DFT results

At the DFT-HSE06 level, Si on Ga's site in InGa3As4 (P-43m) (remark: further charges may be stable) shows an ε(+1/0) − Ev of 1.00 eV and an Ec − ε(+1/0) of 0.00 eV. According to DFT-r2SCAN, the random-alloy phase of Ni2.25Co0.75B (Pnma) has a mixing enthalpy ΔH_mix of 16.7 meV atom⁻¹, a mixing enthalpy interaction parameter of 0.119 eV per shared site, a net spin moment ms of 0.36 Bohr magnetons per atom, a ρ of 8.42 g/cc and an excess volume relative to Vegard's law of 0.6 %. At the r²SCAN+rVV10 with HSE06 band edges level, a F dopant on a S site (FS) in Cd4Te3S (Pmn21) shows a zero-phonon line for hole capture in charge state -1 of 1.01 eV, a structural relaxation energy after a defect of charge -1 captures a hole of 0.42 eV, an average phonon energy for hole capture in charge state -1 of 15 meV, a lower bound on the Huang–Rhys factor S for hole capture in charge state -1 of 27.3, a classical barrier for nonradiative hole capture in charge state -1 of 0.21 eV and a luminescence peak if a centre of charge -1 captures a hole radiatively of 0.59 eV. According to r²SCAN with HSE06 band edges, O on P's site in SrCaZnP2 (Cmc21) (site 4a at 0 0.42 0.8, in the growth that favours it most) (remark: further charges may be stable) has a formation energy E_f of the defect with charge +1 for a Fermi level at the top of the valence band of 1.24 eV and a formation energy E_f of the defect with charge -1 for a Fermi level at the top of the valence band of 3.18 eV. At the r²SCAN with HSE06 band edges level, Sb on Ge's site in Mg2SnGeN4 (Pmn21) shows an ε(+1/0) − Ev of 2.70 eV and an Ec − ε(+1/0) of 0.03 eV. At the r²SCAN+U level, double perovskite Ba2CoWO6(110) surface (top layer 2 O, then Ba2CoWO2) shows a sphere-integrated magnetic moment of the topmost cobalt atoms of 2.46 μ_B. According to DFT-r2SCAN, TmPdAl(101) surface (Pnma) (top layer TmPd, then Tm) has a work function of 3.26 eV. According to DFT-r2SCAN, NdAu3Al7(10-11) surface (R-3c) (top layer Al, then AuAl and Al) has a work function of 4.29 eV. According to DFT-r2SCAN, CaMgNi4(100) surface (F-43m) (top layer a half-occupied layer of Ca, then 2 Ni) has an E_surf of 1.54 J/m^2. At the r²SCAN+rVV10 with HSE06 band edges level, a H interstitial (H_i) in SrLaAgSe2S (Cmcm) (defect formation energy minimized over growth conditions) shows a formation energy E_f of the defect with charge +1 for a Fermi level at the top of the valence band of 0.66 eV, a formation energy E_f of the defect with charge 0 for a Fermi level at the top of the valence band of 2.22 eV and a formation energy E_f of the defect with charge -1 for a Fermi level at the top of the valence band of 3.35 eV. According to DFT-r2SCAN, CaLaMg(101) surface (P4/nmm) (top layer a half-occupied layer of Mg, then CaLa) has an E_surf of 0.70 J/m^2. At the DFT-HSE06 level, Fe2O(SO4)2(10-1) surface (C2/m) (top layer O, then FeO2, from the bulk band edges) shows a CBM depth below vacuum of 4.81 eV.